DFT results

ωB97M-V/C-PCM//B3LYP-D4 predicts that the process H2O2 + SiBr(SiH3)3 → HBr + Si(OOH)(SiH3)3 in the aqueous phase (in pure water, 1 M undissociated molecules, continuum solvation only) (remark: checked against only a few measurements) has a free energy of reaction ΔGr (T = 25 °C) of 33.6 kJ/mol.
ωB97M-V/C-PCM//B3LYP-D4 gives the process HCl + Ge(OH)4 → H2O + GeCl(OH)3 in the aqueous phase (in pure water, 1 M undissociated molecules, continuum solvation only) (remark: checked against only a few measurements) a free energy of reaction ΔGr (T = 25 °C) of -21.9 kJ/mol.
ωB97M-V/C-PCM//B3LYP-D4 predicts that the aqueous-phase reaction of Ga(OH)2(OGa(OH)2(H2O))(H2O) with NH3 to give Ga(OH)2(NH2)(H2O) and Ga(OH)3(H2O) (in pure water, 1 M undissociated molecules, continuum solvation only) (remark: checked against only a few measurements) has a free energy of reaction ΔGr (T = 25 °C) of 7.8 kJ/mol.
PBE0-D3(BJ)/SMD//B3LYP-D4 gives the process HF + Si(OH)(GeH3)3 → SiF(OH)(GeH3)2 + GeH4 in the aqueous phase (in pure water, 1 M undissociated molecules, continuum solvation only) (remark: checked against only a few measurements; the continuum hydrates HF too weakly) a free energy of reaction ΔGr (T = 25 °C) of -99.8 kJ/mol.
r²SCAN-D4/SMD//B3LYP-D4 predicts that the aqueous reaction CH3C(O)OOH + H16OSi10 (SMILES O[Si]12[SiH2][SiH]3[SiH2][SiH]([SiH2][SiH]([SiH2]3)[SiH2]1)[SiH2]2) → CH3COOH + H16O2Si10 (SMILES O[Si]12O[SiH2][SiH]3[SiH2][SiH]([SiH2][SiH]([SiH2]3)[SiH2]1)[SiH2]2) (in pure water, 1 M undissociated molecules, continuum solvation only) (remark: checked against only a few measurements) has a free energy of reaction ΔGr (T = 25 °C) of -481.6 kJ/mol.
PBE0-D3(BJ)/SMD//B3LYP-D4 gives the process HF + Si(OH)3(NHSiH3) → SiH3(NH2) + SiF(OH)3 in the aqueous phase (in pure water, 1 M undissociated molecules, continuum solvation only) (remark: checked against only a few measurements; the continuum hydrates HF too weakly) a free energy of reaction ΔGr (T = 25 °C) of -68.0 kJ/mol.
r²SCAN-D4/SMD//B3LYP-D4 gives the process H2O2 + SiH(OH)(PH2)(SiH3) → H2O + Si(OH)2(PH2)(SiH3) in the aqueous phase (in pure water, 1 M undissociated molecules, continuum solvation only) (remark: checked against only a few measurements) a free energy of reaction ΔGr (T = 25 °C) of -433.1 kJ/mol.
ωB97M-V/C-PCM//B3LYP-D4 predicts that the aqueous reaction H3PO4 + Si(OH)3(OSiF3) → Si(OH)3(OP(O)(OH)2) + SiF3(OH) (undissociated molecules at 1 mol/L in pure water, no explicit solvent) (remark: checked against only a few measurements) has a free energy of reaction ΔGr (T = 25 °C) of 6.2 kJ/mol.
ωB97M-V/SMD//B3LYP-D4 gives the aqueous reaction CH3C(O)OOH + H10OSi5 (SMILES O[SiH]1[SiH2][SiH2][SiH2][SiH2]1) → CH3COOH + H10O2Si5 (SMILES O[SiH]1O[SiH2][SiH2][SiH2][SiH2]1) (in pure water, 1 M undissociated molecules, continuum solvation only) (remark: checked against only a few measurements) a free energy of reaction ΔGr (T = 25 °C) of -528.2 kJ/mol and an electronic energy of reaction of -538.9 kJ/mol.
r²SCAN-D4/SMD//B3LYP-D4 gives the aqueous reaction H3PO4 + Si(OH)3(OGa(OH)2(H2O)) → Si(OH)3(OP(O)(OH)2) + Ga(OH)3(H2O) (undissociated molecules at 1 mol/L in pure water, no explicit solvent) (remark: checked against only a few measurements) a free energy of reaction ΔGr (T = 25 °C) of 20.3 kJ/mol.
r²SCAN-D4/SMD//B3LYP-D4 gives the reaction HF + [SiH2(BH3)(SiH2OH)]⁻ → SiH2F(OH) + [SiH3(BH3)]⁻ in aqueous solution (in pure water, 1 M undissociated molecules, continuum solvation only) (remark: ωB97M-V favors borates' fluorination far too much, to judge by measurements; the continuum hydrates HF too weakly; continuum solvation is poor at so high a charge) a free energy of reaction ΔGr (T = 25 °C) of -142.2 kJ/mol.
ωB97M-V/SMD//B3LYP-D4 predicts that the process H2O2 + SiH(OH)(SiH3)(SnH3) → H2O + Si(OH)2(SiH3)(SnH3) in the aqueous phase (in pure water, 1 M undissociated molecules, continuum solvation only) (remark: checked against only a few measurements) has a free energy of reaction ΔGr (T = 25 °C) of -431.6 kJ/mol and an electronic energy of reaction of -448.4 kJ/mol.
LC-ωPBE-D3(BJ)/SMD//B3LYP-D4 gives the aqueous reaction H4F2O3Si3 (SMILES F[Si]1(F)O[SiH2]O[SiH2]O1) + H3PO4 → SiF2(OP(O)(OH)2)(OSiH2OSiH2OH) (in pure water, 1 M undissociated molecules, continuum solvation only) (remark: checked against only a few measurements) a free energy of reaction ΔGr (T = 25 °C) of 9.5 kJ/mol.
r²SCAN-D4/SMD//B3LYP-D4 gives the process HCl + GeH2(OH)(SiH3) → H2O + GeH2Cl(SiH3) in the aqueous phase (in pure water, 1 M undissociated molecules, continuum solvation only) (remark: checked against only a few measurements) a free energy of reaction ΔGr (T = 25 °C) of -52.8 kJ/mol.
DLPNO-CCSD(T)/CBS//B3LYP-D4 plus ωB97M-V/SMD solvation gives the aqueous reaction H2O + H16OSi10 (SMILES O[SiH]1[SiH]2[SiH2][SiH]3[SiH2][SiH]([SiH2]2)[SiH2][SiH]1[SiH2]3) → H18O2Si10 (SMILES O[SiH](O)[SiH]1[SiH2][SiH]2[SiH2][SiH2][SiH2][SiH]([SiH2]2)[SiH2]1) (in pure water, 1 M undissociated molecules, continuum solvation only) (remark: checked against only a few measurements) a free energy of reaction ΔGr (T = 25 °C) of -51.1 kJ/mol.
PBE0-D3(BJ)/SMD//B3LYP-D4 gives the aqueous reaction H2O + H16Si10 (SMILES [SiH2]1[SiH]2[SiH2][SiH]3[SiH2][SiH]1[SiH2][SiH]([SiH2]2)[SiH2]3) → H18OSi10 (SMILES O[SiH2][SiH]1[SiH2][SiH]2[SiH2][SiH2][SiH2][SiH]([SiH2]1)[SiH2]2) (undissociated molecules at 1 mol/L in pure water, no explicit solvent) (remark: checked against only a few measurements) a free energy of reaction ΔGr (T = 25 °C) of -11.1 kJ/mol.
ωB97M-V/C-PCM//B3LYP-D4 gives the process H2O + GeCl(OH)2(OGeH3) → GeH3(OH) + GeCl(OH)3 in the aqueous phase (in pure water, 1 M undissociated molecules, continuum solvation only) (remark: checked against only a few measurements) a free energy of reaction ΔGr (T = 25 °C) of 0.4 kJ/mol.
ωB97M-V/C-PCM//B3LYP-D4 predicts that the aqueous reaction H2O + Ti(OH)3(OTiF(OH)2) → TiF(OH)3 + Ti(OH)4 (undissociated molecules at 1 mol/L in pure water, no explicit solvent) (remark: checked against only a few measurements) has a free energy of reaction ΔGr (T = 25 °C) of 3.8 kJ/mol.
ωB97M-V/C-PCM//B3LYP-D4 gives the process NH3 + GeH2(GeH3)2 → H2 + GeH(NH2)(GeH3)2 in the aqueous phase (in pure water, 1 M undissociated molecules, continuum solvation only) (remark: checked against only a few measurements) a free energy of reaction ΔGr (T = 25 °C) of 32.9 kJ/mol.
PBE0-D3(BJ)/SMD//B3LYP-D4 gives the process H2O2 + Ge(SiH3)(OSiH3)3 → H2O + Ge(OSiH3)4 in the aqueous phase (in pure water, 1 M undissociated molecules, continuum solvation only) (remark: checked against only a few measurements) a free energy of reaction ΔGr (T = 25 °C) of -413.7 kJ/mol.
ωB97M-V/C-PCM//B3LYP-D4 gives the aqueous-phase reaction of Zn(OH)(OZn(OH)(H2O)2)(H2O)2 with H2O2 to give Zn(OH)(OOH)(H2O)2 and Zn(OH)2(H2O)2 (in pure water, 1 M undissociated molecules, continuum solvation only) (remark: checked against only a few measurements) a free energy of reaction ΔGr (T = 25 °C) of 76.6 kJ/mol.
r²SCAN-D4/SMD//B3LYP-D4 predicts that the process HCl + Ge(OH)3(SGeH3) → GeCl(OH)3 + SH(GeH3) in the aqueous phase (in pure water, 1 M undissociated molecules, continuum solvation only) (remark: checked against only a few measurements) has a free energy of reaction ΔGr (T = 25 °C) of -24.9 kJ/mol.
DLPNO-CCSD(T)/CBS//B3LYP-D4 plus ωB97M-V/SMD solvation gives the process H2O + SiH(SiH3)3 → Si(OH)(SiH3)3 + H2 in the aqueous phase (in pure water, 1 M undissociated molecules, continuum solvation only) (remark: checked against only a few measurements) a free energy of reaction ΔGr (T = 25 °C) of -31.4 kJ/mol.
LC-ωPBE-D3(BJ)/SMD//B3LYP-D4 gives the process HF + SiH2(GeH3)2 → SiHF(GeH3)2 + H2 in the aqueous phase (in pure water, 1 M undissociated molecules, continuum solvation only) (remark: checked against only a few measurements; the continuum hydrates HF too weakly) a free energy of reaction ΔGr (T = 25 °C) of -71.3 kJ/mol.
LC-ωPBE-D3(BJ)/SMD//B3LYP-D4 predicts that the solution-phase reaction H3PO4 + Si(OH)2(OSiH3)2 → H2O + Si(OH)(OSiH3)2(OP(O)(OH)2) with water as the solvent (in pure water, 1 M undissociated molecules, continuum solvation only) (remark: checked against only a few measurements) has a free energy of reaction ΔGr (T = 25 °C) of -0.8 kJ/mol.
DLPNO-CCSD(T)/CBS//B3LYP-D4 plus ωB97M-V/SMD solvation gives the formation of B(OH)3 and SiF(OH)3 from HF and Si(OH)3(OB(OH)2) in an aqueous medium (in pure water, 1 M undissociated molecules, continuum solvation only) (remark: ωB97M-V favors borates' fluorination far too much, to judge by measurements; the continuum hydrates HF too weakly) a free energy of reaction ΔGr (T = 25 °C) of -44.7 kJ/mol.
LC-ωPBE-D3(BJ)/SMD//B3LYP-D4 gives the aqueous reaction H2O + In(OH)2(OIn(OH)2(H2O))(H2O) → In(OH)3(H2O) + In(OH)3(H2O) (undissociated molecules at 1 mol/L in pure water, no explicit solvent) (remark: checked against only a few measurements) a free energy of reaction ΔGr (T = 25 °C) of 31.7 kJ/mol.
LC-ωPBE-D3(BJ)/SMD//B3LYP-D4 gives the aqueous reaction H9FN6Si4 (SMILES F[Si]12N[SiH]3N[SiH](N[SiH](N3)N1)N2) + H2O → H11FN6OSi4 (SMILES N[SiH]1N[SiH]2N[SiH](N1)N[Si](O)(F)N2) (in pure water, 1 M undissociated molecules, continuum solvation only) (remark: checked against only a few measurements) a free energy of reaction ΔGr (T = 25 °C) of -86.7 kJ/mol.
r²SCAN-D4/SMD//B3LYP-D4 predicts that the aqueous reaction HOOCCOOH + Zn(OH)(OZn(OH)(H2O)2)(H2O)2 → Zn(OH)(OC(O)(C(O)(OH)))(H2O)2 + Zn(OH)2(H2O)2 (in pure water, 1 M undissociated molecules, continuum solvation only) (remark: checked against only a few measurements) has a free energy of reaction ΔGr (T = 25 °C) of -10.3 kJ/mol.
ωB97M-V/C-PCM//B3LYP-D4 gives the process H2O + SiF2(OH)(SiH3) → SiF2(OH)2 + SiH4 in the aqueous phase (in pure water, 1 M undissociated molecules, continuum solvation only) (remark: checked against only a few measurements) a free energy of reaction ΔGr (T = 25 °C) of -128.7 kJ/mol.
LC-ωPBE-D3(BJ)/SMD//B3LYP-D4 gives the aqueous reaction H15FSi10 (SMILES F[SiH]1[SiH]2[SiH2][SiH]3[SiH2][SiH]([SiH2]2)[SiH2][SiH]1[SiH2]3) + H2O2 → H15FOSi10 (SMILES F[SiH]1O[SiH]2[SiH2][SiH]3[SiH2][SiH]([SiH2]2)[SiH2][SiH]1[SiH2]3) + H2O (in pure water, 1 M undissociated molecules, continuum solvation only) (remark: checked against only a few measurements) a free energy of reaction ΔGr (T = 25 °C) of -488.8 kJ/mol.
LC-ωPBE-D3(BJ)/SMD//B3LYP-D4 predicts that the process Si(OH)(NH2)2(NHSiH3) + H2O2 → SiH3(NH2) + Si(OH)(NH2)2(OOH) in the aqueous phase (in pure water, 1 M undissociated molecules, continuum solvation only) (remark: checked against only a few measurements) has a free energy of reaction ΔGr (T = 25 °C) of -16.4 kJ/mol.